Calculated properties

Crystal; System; Theory; Remark; ⁷¹Ga QCC (C_Q) [MHz]; Electric field gradient asymmetry parameter
am-InGaZnO4; "Ga atom (bonded to 4 O; to 5 O without the defect; 3.77 Å from the defect) at an O vacancy holding one H (charge -1; as H on metal; the missing O was bonded to 1 In and 3 Zn; nearest metals In at 1.4 Å, Zn at 2.2 Å, Zn at 2.4 Å, Zn at 3.0 Å and In at 3.2 Å)"; r2SCAN; "such values missed their lab check; a learned potential made the glass; metals trap two of the electrons, and in HSE06 such forms are almost never as stable as charge +1; includes a lasting rearrangement of the glass"; 27.4; 0.22
am-Ga2O3; "Ga atom (bonded to 4 O; 2.84 Å from the defect) at interstitial H (charge -1; as H on metal; nearest metals Ga at 1.6 Å, Ga at 2.1 Å, Ga at 2.8 Å, Ga at 2.8 Å and Ga at 3.5 Å)"; r2SCAN; "such values missed their lab check; a learned potential made the glass; usually not the lowest form at this charge"; 18.3; 0.59